Computed values

- LiCa2LaTi4O12 [I4/mmm], at 16 GPa: RPBE calculated smallest direct gap 2.218 eV
- K3NbO9Ta2 [P4/mmm, No. 123]: vdW-DF calculated smallest direct gap 2.295 eV
- GeSi5N8 [I-4], +2% biaxial strain in the (110) plane: PBEsol calculated smallest direct gap 3.450 eV
- hexagonal GeO2: HSE06 calculated smallest direct gap 5.393 eV; vs measured: band gap = 6.6 eV (hexagonal, quartz type)